First-principles data

Formula & Case & Method & Remark & ΔE$_{seg}$ of the lowest-energy segregation site vs. the most stable bulk Cu site (negative = favourable) [eV] \\
\hline
H-decorated Σ27 (115)[1-10] STGB in face-centered cubic Cu & solute coverage 1.0 atoms/nm² & DFT (PBEsol) & the same calculation in r2SCAN missed its lab check; may depend on the cell's size & -0.13 \\